Simulation summary

An O-for-As substitution (OAs) in CaGa2As2 [#166] (defect formation energy minimized over growth conditions) was studied in r²SCAN with HSE06 band edges, where its formation energy with Fermi level in mid gap equals 1.22 eV.
Ba vacancy in Ba(N3)2 [P21/m] (in equilibrium with the phases into which the crystal would decompose) was studied in r²SCAN with HSE06 band edges (remark: further charges may be stable), where its formation energy with Fermi level in mid gap equals 4.60 eV.
A vanadium-for-Zn substitution in Zn2Ge2As3P [#5] was studied in r²SCAN with HSE06 band edges, where its unpaired electrons (charge +1) equals 2 and its unpaired electrons (charge 0) equals 3.
A K-for-Ba substitution (KBa) in Ba4Nb2O9 [#176] (Wyckoff position 4f (1/3, 2/3, 0.14)) was studied in r²SCAN with HSE06 band edges (remark: further charges may be stable), where its zero phonon line (electron capture at charge 0) equals 4.11 eV, its relaxation energy (electron capture at charge 0) equals 1.53 eV, its mean phonon energy (electron capture at charge 0) equals 49 meV, its classical barrier to nonradiative capture (electron capture at charge 0) equals 1.09 eV, its emission peak if radiative (electron capture at charge 0) equals 2.58 eV and its emission width at 300 K (electron capture at charge 0) equals 0.75 eV.
An As-for-Si substitution (AsSi) in La4SiO8 [#62] was studied in hybrid DFT (HSE06), where its transition level above valence band (+1/-1) equals 3.19 eV, its transition level below conduction band (+1/-1) equals 2.51 eV, its transition level above valence band (-1/-3) equals 4.43 eV and its transition level below conduction band (-1/-3) equals 1.27 eV.
Within r²SCAN+rVV10 with HSE06 band edges, Rb on Tl's site in Rb3Tl2I5 [C2/m] (in the growth that favours it most) is found to have a formation energy with Fermi level in mid gap of 0.00 eV.
The (101) surface of La3Nb2N5Se2 [I4/mmm] (ending in half a plane of La over N) was studied in DFT (r2SCAN), where its outer atoms move out from slab middle (La) equals -0.47 Å.
Within r²SCAN+rVV10, AgGeSeS2(001) surface [#12] (terminated by S over Ge) is found to have a cleavage energy of 18.5 meV/Å² and a tensile surface stress averaged over directions of 0.1 N/m.
Vac_O-mediated S_O diffusion in Ga2O3 (gallium sesquioxide) (β-phase, +2 charge state) was studied in DFT (r2SCAN) (remark: this method missed its lab check), where its migration barrier (along [0 1 0]) equals 2.04 eV.
Ti2ZnB2(010) surface [#65] (terminated by Ti over B and, on the other side, terminated by Zn over Ti) was studied in DFT (r2SCAN), where its mean surface energy equals 2.02 J/m² and its mean tensile surface stress averaged over directions equals 2.4 N/m.
A dilute Al solute in Mo2Ga2C [P63/mmc] was studied in DFT (r2SCAN) (remark: it replaces Ga; with a chemical potential of -0.18 eV for the replaced atom), where its heat of solution from its element equals -0.15 eV.
Within r²SCAN with HSE06 band edges, a N-for-O substitution (NO) in Sr2GeO4 (strontium orthogermanate) [#70] is found to have a zero phonon line (hole capture at charge -1) of 2.92 eV, a relaxation energy (hole capture at charge -1) of 1.01 eV, a mean phonon energy (hole capture at charge -1) of 52 meV, a lower bound on the Huang Rhys factor (hole capture at charge -1) of 19.5, a classical barrier to nonradiative capture (hole capture at charge -1) of 0.90 eV and an emission peak if radiative (hole capture at charge -1) of 1.91 eV.